First-principles data

- Hf2ZrSSe5 (space group P3m1): PBE+D3(BJ) lowest optical phonon at the zone centre (negative if imaginary) 20.29 cm⁻¹
- Ba2HfVO6 (space group P4/mmm), on the lattice of Ba2TiVO6: rSCAN density of states within about 0.2 eV of the Fermi level 0.195 states/eV per atom, spin polarisation near the Fermi level 100 %, largest spin moment on one atom 1.002 μB